Crystal & Case & Theory & Remark & Result \\
\hline
methyl-terminated amorphous SiO₂ with residual OH (2.8 Si-CH₃ and 1.4 OH per nm²), a model of SiOCH & reaction O-H* + Ru(dmbd)(CO)3 → O-Ru(CO)3(dmbd·H)* (Ru(dmbd)(CO)3 = tricarbonyl(2,3-dimethylbutadiene)ruthenium), 1.45 nm² supercell, gas pressure 10 Pa & transition-state theory on ωB97M-V//r2SCAN+rVV10 & r2SCAN+rVV10 missed its lab check on sticking probabilities; a lower path may exist; one patch of a glass that a learned potential made; the slab may have a lower form & k_B T² d ln k/dT for the reaction from the adsorbed state at 250 °C 1.14 eV; base-10 logarithm of the unimolecular rate constant from the adsorbed state in s⁻¹ at 250 °C 1.1; log10 of the rate constant of the reverse reaction in s⁻¹ at 250 °C 1.6; log10 of the one-way (forward) rate per site in s⁻¹ at 250 °C, with no reverse reaction -7.5 \\
(0001) surface of β-Si₃N₄ with 6.0 OH and 6.0 NH groups per square nanometre & reaction C4H12NSi* + H2 → C4H13NSi + H* at a full inhibitor layer of bis(dimethylamino)dimethylsilane (bound by SiMe2(NMe2)2 + H* → SiC4H12N* + C2H7N; 2.0 per nm²), 1.50 nm² supercell, gas pressure 10 Pa & transition-state theory on rev-vdW-DF2//r2SCAN+rVV10 & r2SCAN+rVV10 missed its lab check on layers' densities and losses; the slab has a lower form & k_B T² d ln k/dT for the reaction from the adsorbed state at 250 °C 2.52 eV; base-10 logarithm of the unimolecular rate constant from the adsorbed state in s⁻¹ at 250 °C -15.4; log10 of the rate constant of the reverse reaction in s⁻¹ at 250 °C -1.7; k_B T² d ln k_des/dT for the gaseous product at 250 °C 0.39 eV; log10(k_des/s⁻¹) of the gaseous product at 250 °C 13.0; base-10 logarithm of the reactive sticking coefficient, 250 °C -26.8 \\
non-crystalline HfO₂ with 6.7 surface OH groups per square nanometer & reaction Hf(NMe2)4 → HfC8H24N4(H)* (in which the surface's O-H bond parts, with what it took from the surface in brackets; Hf(NMe2)4 = tetrakis(dimethylamido)hafnium) at a full inhibitor layer of (dimethylamino)trimethylsilane (bound by SiMe3(NMe2) + H* → SiC3H9* + C2H7N; 2.5 per nm²), 1.19 nm² supercell, gas pressure 10 Pa & transition-state theory on r2SCAN+rVV10 & not checked against measurements; one patch of a glass that a learned potential made; with estimated vibrations & k_B T² d ln k/dT for the reaction from the adsorbed state at 250 °C 0.29 eV; log10 A (s⁻¹), reaction from the adsorbed state, 250 °C 10.8; base-10 logarithm of the unimolecular rate constant from the adsorbed state in s⁻¹ at 250 °C 8.0; log10 of the one-way (forward) rate per site in s⁻¹ at 250 °C, with no reverse reaction -1.9 \\
W (110), bare & reaction [C4H11O3Si]H* + HfCl4 → [C4H11O3Si]HfCl3* + HCl at a full inhibitor layer of butyltrihydroxysilane (bound by Si(nBu)(OH)3 → SiC4H11O3* + ½ H2; 5.4 per nm²), 1.48 nm² supercell, gas pressure 10 Pa & transition-state theory on r2SCAN+rVV10 & not checked against measurements; from a constrained structure, not a true saddle; with estimated vibrations & k_B T² d ln k/dT for the reaction from the adsorbed state at 250 °C 1.85 eV; log10 A (s⁻¹), reaction from the adsorbed state, 250 °C 11.3; base-10 logarithm of the unimolecular rate constant from the adsorbed state in s⁻¹ at 250 °C -6.6; base-10 logarithm of the reactive sticking coefficient, 250 °C -20.5 \\
Ru (0001), bare & reaction Hf(NMe2)4 → C8H23HfN4* + H* (by C-H scission; Hf(NMe2)4 = tetrakis(dimethylamido)hafnium) at a full inhibitor layer of hexafluoroacetylacetone (enol) (bound by Hhfac → C5HO2F6* + ½ H2; 2.5 per nm²), 1.57 nm² supercell, gas pressure 10 Pa & transition-state theory on rev-vdW-DF2//r2SCAN+rVV10 & not checked against measurements; the inhibitors move aside, over an unknown barrier; with estimated vibrations & k_B T² d ln k/dT for the reaction from the adsorbed state at 250 °C 0.70 eV; base-10 logarithm of the unimolecular rate constant from the adsorbed state in s⁻¹ at 250 °C 1.9; base-10 logarithm of the reactive sticking coefficient, 250 °C -11.3 \\